First-principles data

According to HISS, an In atom occupying a Sn lattice site in ScPt₉Sn₂ (No. 123) (1 in every 4 substituted) has a density of states within about 0.4 eV of the Fermi energy of 0.405 states/eV per atom.
At the PBEsol level, the neutral Y vacancy in Y₂Pt₃ZnGa₄ (No. 115) (supercell of 30 atoms) shows a density of states within about 0.4 eV of the Fermi energy of 0.505 states/eV per atom.
According to r2SCAN, a P atom occupying a S lattice site in Zr₅Pb₃S (No. 193) (1 in every 4 substituted) has a density of states within about 0.4 eV of the Fermi energy of 0.503 states/eV per atom.
According to r2SCAN, ordered Hf₀.₅Ti₀.₅NiCuIn (No. 115) has a density of states within about 0.4 eV of the Fermi energy of 0.456 states/eV per atom.
According to WC, a Ta atom occupying a Sc lattice site (site 2 of 2) in MgSc₄In₃ (No. 51) (1 in every 16 substituted) has a density of states within about 0.4 eV of the Fermi energy of 0.850 states/eV per atom.
According to PBEsol, an Au atom occupying a Cr lattice site in Cr₃Ge (No. 223) (1 in every 24 substituted) has a density of states within about 0.4 eV of the Fermi energy of 0.844 states/eV per atom.
According to HSE06, Sr₃AlO (No. 221) has a density of states within about 0.4 eV of the Fermi energy of 0.570 states/eV per atom and a largest normal-mode wavenumber at the simulation cell's Brillouin-zone center of 228.9 cm^-1.
According to r2SCAN, an Al atom occupying a Pt lattice site in L12 Pt₃Sn (1 in every 24 substituted) has a density of states within about 0.4 eV of the Fermi energy of 0.347 states/eV per atom.
At the optB88-vdW level, Ni₉Ge₂As (No. 123) (remark: doubtful: the average over energy may be far from the value at the Fermi level itself, and can even change the other way) shows a density of states within about 0.4 eV of the Fermi energy of 0.641 states/eV per atom.
At the HSE06 level, a Ta atom occupying a vanadium lattice site in Nb₂VO₆ (No. 136) (1 in every 4 substituted) (remark: not the ground state) shows a density of states within about 0.4 eV of the Fermi energy of 0.027 states/eV per atom, a spin polarisation of the electronic states near the Fermi level of 15.61 %, a net spin magnetic moment per cell of 8 μ_B and a largest local magnetic moment (spin contribution) of 1.996 μ_B.
According to N12, Al substituting for Zn (4-fold site) in ThZn4 (I4/mmm) (1 in 20) has a density of states within about 0.4 eV of the Fermi energy of 0.555 states/eV per atom.
At the r2SCAN level, a Pb atom occupying a Hf lattice site in Hf₂Zr₅NbN₈ (No. 10) (1 in every 4 substituted) shows a density of states within about 0.4 eV of the Fermi energy of 0.296 states/eV per atom.
At the r2SCAN level, a S atom occupying an O lattice site (site 4 of 8) in Ca₃LaTi₄O₁₂ (No. 6) (1 in every 24 substituted) shows a density of states within about 0.4 eV of the Fermi energy of 0.233 states/eV per atom.
According to LDA, Ti₇As₂S₂ (No. 44) has a density of states within about 0.4 eV of the Fermi energy of 0.683 states/eV per atom.
According to r2SCAN, a neutral N interstitial in MgPd2Zn (I4/mmm) (32-atom cell) has a density of states within about 0.4 eV of the Fermi energy of 0.240 states/eV per atom.
According to LDA, the neutral Al vacancy (site 2 of 2) in Zn₃Al₂Sn₃N₈ (No. 6) (supercell of 32 atoms) has a density of states within about 0.4 eV of the Fermi energy of 0.252 states/eV per atom.
At the PBEsol level, a Li atom occupying a Cu lattice site in TiAgCu₄ (No. 216) (1 in every 16 substituted) shows a density of states within about 0.4 eV of the Fermi energy of 0.586 states/eV per atom.
At the mBEEF level, the neutral Rh vacancy (next to 6 Rh and 6 Ru) in Ru₄Rh₅ (No. 139) (supercell of 27 atoms) shows a density of states within about 0.4 eV of the Fermi energy of 1.032 states/eV per atom.
At the r2SCAN level, a Zr atom occupying a Hf lattice site in HfTiMoSi₆ (No. 3) (1 in every 4 substituted) shows a density of states within about 0.4 eV of the Fermi energy of 0.271 states/eV per atom.
At the SG4 level, a Sb atom occupying a Ge lattice site in MgPt₇Ge₂Bi₂ (No. 69) (1 in every 4 substituted) shows a density of states within about 0.4 eV of the Fermi energy of 0.534 states/eV per atom.
According to HSE06, SrRuSi₃ (No. 107) has a density of states within about 0.4 eV of the Fermi energy of 0.406 states/eV per atom.
At the PBEsol level, Ta₂Ni₃Al (No. 194) shows a density of states within about 0.4 eV of the Fermi energy of 1.162 states/eV per atom, a shear modulus (VRH average) of 108.3 GPa, an E_VRH of 279.2 GPa, an elastic tensor component C11 of 381.8 GPa, an elastic tensor component C12 of 133.8 GPa and an elastic tensor component C13 of 137.6 GPa.
At the HSE06 level, Nb (Im-3m) shows a density of states within about 0.4 eV of the Fermi energy of 1.199 states/eV per atom.
At the r2SCAN+SOC level, the neutral Ta vacancy in TaNb₄Ga₃ (No. 15) (supercell of 32 atoms) shows a density of states within about 0.4 eV of the Fermi energy of 0.595 states/eV per atom.